| formula | symmetry | method | highest polar longitudinal optical phonon frequency [cm-1] |
|---|---|---|---|
| monoclinic NiLaTeO6 | C2 | r2SCAN+U and HSE06 | 741 |
| GaCuGeS$_4$ | I$\bar{4}$ | r2SCAN meta-GGA | 407 |
| KFeS2 | C2/c | r2SCAN and HSE06 | 401 |
| Li2VSiO5 | P4/nmm | r2SCAN+U and HSE06 | 1064 |
| cristobalite-like BPO$_4$ | - | r2SCAN meta-GGA | 1273 |
| U3O8(OH)2 | P-1 | r2SCAN meta-GGA | 3583 |
| Re$_2$KO$_4$F$_7$ | P2/c | r2SCAN and r2SCAN+rVV10 | 1070 |
| Cd4ZnO5 | I4 | r2SCAN meta-GGA | 493 |
| AlSr$_2$SbTe$_5$ | Cmc2$_1$ | r2SCAN and r2SCAN+rVV10 | 354 |
| alpha-ZnP2O6 | C2/c | r2SCAN meta-GGA | 1339 |
| Mo$_3$La$_2$O$_{12}$ | C2/c | r2SCAN meta-GGA | 952 |
| WMoTe3Se | P-6m2 | r2SCAN and r2SCAN+rVV10 | 296 |
| CaYAl3O7 | P21 | r2SCAN meta-GGA | 940 |
| Pb2MgWO6 | Pnma | r2SCAN meta-GGA | 867 |
| melilite-type MnBa$_2$Si$_2$O$_7$ | - | r2SCAN+U and HSE06 | 1049 |
| Ho2O2(SO4) | C2/c | r2SCAN meta-GGA | 1244 |